According to DFT (r2SCAN), NiRh2Al4 (R-3m) has an atomic volume of 14.2 Å³/atom.
According to DFT (r2SCAN), InB4O7 (Pmn21) has a distance to the convex hull of 76 meV per atom, a crystal binding energy relative to isolated atoms of 6.25 eV/atom and a ρ of 4.44 g/cm^3.
At the r²SCAN+rVV10 level, Pd2GeO6 (C2/m) shows an elastic stiffness C46 of 61.0 GPa.
At the r²SCAN shifted to the HSE06 gap level, K2PuAs2O6 (C2/m) shows a n (λ = 589 nm, E at 4° to c) of 1.73, a refractive index nb at 589 nm of 1.90 and a refractive index nearly perpendicular to (100) at a wavelength of 589 nm of 1.91.